{"compound": "copper cobalt oxide CuCo2O3", "space_group": "R3m, no. 160", "method": "r2SCAN+U", "average volume per atom [Å3/atom]": 10.6}
{"compound": "AgCu2AsO4", "space_group": "P1, no. 1", "method": "r2SCAN+rVV10", "magnitude of the spin polarization at the Fermi level [%]": 9}